Computed values

When triclinic Ba3Si2B6O16 (P-1) is calculated with r²SCAN, the r2SCAN high-frequency relative permittivity is 2.89. When tetragonal ordered Ga0.5Al0.5P (P-4m2) is calculated with r²SCAN, the r2SCAN high-frequency relative permittivity is 8.33. We ran r²SCAN on orthorhombic KSr2ScSe4 (Cmmm) and found that its r2SCAN high-frequency relative permittivity is 5.18. When orthorhombic RbKAgAs (Ama2) is calculated with r²SCAN, the r2SCAN high-frequency relative permittivity is 6.10. We ran r²SCAN on ScAlO3 perovskite and found that its r2SCAN high-frequency relative permittivity is 4.11. We ran r²SCAN on rhombohedral Cu2Mg2Se2S (R3m) and found that its r2SCAN high-frequency relative permittivity is 7.26. When Tl2Hg3S4 (C2/c) is calculated with r²SCAN, the r2SCAN high-frequency relative permittivity is 8.34. When CuAu-ordered Ga0.5Al0.5As (P-4m2) is calculated with r²SCAN, the r2SCAN high-frequency relative permittivity is 9.74. When orthorhombic RbMg8Se8Br (Amm2) is calculated with r²SCAN, the r2SCAN high-frequency relative permittivity is 3.99. We ran r²SCAN on Pb2CdF6 (P-62m) and found that its r2SCAN high-frequency relative permittivity is 3.52. When tetragonal Na3AuO3 (P4_2/mnm) is calculated with r²SCAN, the r2SCAN high-frequency relative permittivity is 3.50. We ran r²SCAN on Ba2LuNbO6 (Fm-3m) and found that its r2SCAN high-frequency relative permittivity is 4.53. We ran r²SCAN on orthorhombic CaBeF4 (Cmcm) and found that its r2SCAN high-frequency relative permittivity is 2.02. We ran r²SCAN on β-V2O5 and found that its r2SCAN high-frequency relative permittivity is 6.11. As measured, V2O5 (Pmmn) has an electronic permittivity of 4. When tetragonal NaAgC2 (P4/mmm) is calculated with r²SCAN, the r2SCAN high-frequency relative permittivity is 3.88. We ran r²SCAN on orthorhombic NaLi2F3 (Cmc2_1) and found that its r2SCAN high-frequency relative permittivity is 1.78.